Calculated properties

Calculations on Zr2PbC MAX phase with DFT-HSE06 yield a calculated E_gap of 0.00 eV. With DFT-HSE06, we obtain for La3CuGeS7 (#173) a calculated E_gap of 2.70 eV. When it is measured, the band gap is 2.57 eV (hexagonal, approximate value). With DFT-HSE06, we obtain for FeScO3 (#185) a calculated E_gap of 3.03 eV. Calculations on C4H4BrCuO4PS (#14) with DFT-HSE06 yield a calculated E_gap of 3.28 eV. Calculations on Tl3Ce3InS8 (#166) with DFT-HSE06 yield a calculated E_gap of 1.04 eV. Calculations on Y2Zn3Ga4Al (#115) with DFT-r2SCAN yield a calculated E_gap of 0.00 eV. Calculations on Li3Sc3TiSe8 (R-3m) with DFT-HSE06 yield a calculated E_gap of 1.37 eV. Calculations on Li3AlSb2 (Ibam) with DFT-HSE06 yield a calculated E_gap of 0.51 eV. Calculations on NaTc12Br25 (#2) with DFT-HSE06 yield a calculated E_gap of 1.75 eV. With DFT-HSE06, we obtain for AgHgAlF6 (P-31c) a calculated E_gap of 2.93 eV. With DFT-HSE06, we obtain for CsNiCr2O8 (#2) a calculated E_gap of 1.94 eV. With DFT-r2SCAN, we obtain for Sr2Sb2O7 (Imma) a calculated E_gap of 2.30 eV. As measured, Sr2Sb2O7 (Imma) has a band gap of 3.86 eV. Calculations on Ce3Cu4Ge4 (#71) with DFT-HSE06 yield a calculated E_gap of 0.00 eV. Calculations on KIBr6 (#1) with DFT-HSE06 yield a calculated E_gap of 2.30 eV. With DFT-HSE06, we obtain for K2NpO2Br4 (C2/m) a calculated E_gap of 2.86 eV. With DFT-HSE06, we obtain for KSnCl2F (P21/m) a calculated E_gap of 3.96 eV.